Simulation summary

Calculations on a Si₂Ge-back-bonded Ge dangling bond near the interface of SiO₂ with strain-free Si₀.₅Ge₀.₅(001) (0.9 Å into the Si0.5Ge0.5 from interface 1, total charge 0, reaction: Ge-H + HF → Ge-F + H2) with HSE (remark: one path at one site in one model; not checked against measurements) yield an initial-state energy relative to the isolated neutral passivated site and gas-phase HF of -0.08 eV, a TS energy vs. isolated neutral passivated site + HF(g) of 1.82 eV, an EFS relative to isolated neutral passivated site + HF(g) of 0.84 eV and a ΔE of reaction, isolated reactants to isolated products of -0.16 eV. With HISS, we obtain for a N3≡Ga• dangling bond near the SiO₂/Al₀.₂₅Ga₀.₇₅N polar-face interfaces (0.6 Å into the Al0.25Ga0.75N from interface 1, the metal face, (0001), of Al0.25Ga0.75N against SiO2, total charge 0, reaction: among the atoms of Ga-H + HF, a step that breaks Ga-H and O-H and forms Al-F, Ga-O, Ga-O and H-H) (remark: one path at one site in one model; may include a change elsewhere in the stack; not checked against measurements) an initial-state energy relative to the isolated neutral passivated site and gas-phase HF of -1.30 eV and an EFS relative to isolated neutral passivated site + HF(g) of -0.54 eV.